Relaxed structures from a DFT study of an ordered alloy with Sc on 1 of 4 Al sites in AlN (P63mc); wurtzite structure, neutral Al3ScN4 cell of symmetry P3m1, Sc fills whole (0001) planes, in shear on (10-10) along [-12-10]

They can include metastable forms, forms that only their symmetry keeps from distorting, and reference structures, such as a clean host or a free molecule. Many lattices were held, and may come from another functional.

The crystal with its guest (Al3ScN4), relaxed in r2SCAN with the lattice free:
{"group": "P3m1", "cell": {"a": 3.194, "c": 10.267}, "sites": [["Al", "1a", 0, 0, 0.4996], ["Al", "1b", "1/3", "2/3", 0.2615], ["Al", "1b", "1/3", "2/3", 0.7377], ["N", "1a", 0, 0, 0.2066], ["N", "1a", 0, 0, 0.6847], ["N", "1b", "1/3", "2/3", 0.4465], ["N", "1b", "1/3", "2/3", 0.921], ["Sc", "1a", 0, 0, 0.9965]]}

The crystal with its guest (Al3ScN4), relaxed in r2SCAN with the lattice free:
{"group": "Cm", "cell": {"a": 5.423, "b": 3.131, "c": 10.256, "beta": 90.0}, "sites": [["Al", "2a", 0.1249, 0.5, 0.4993], ["Al", "2a", 0.2916, 0, 0.2556], ["Al", "2a", 0.2917, 0, 0.7425], ["N", "2a", 0.1249, 0.5, 0.3176], ["N", "2a", 0.125, 0.5, 0.811], ["N", "2a", 0.2916, 0, 0.5611], ["N", "2a", 0.2918, 0, 0.0742], ["Sc", "2a", 0.4585, 0.5, 0.9847]]}
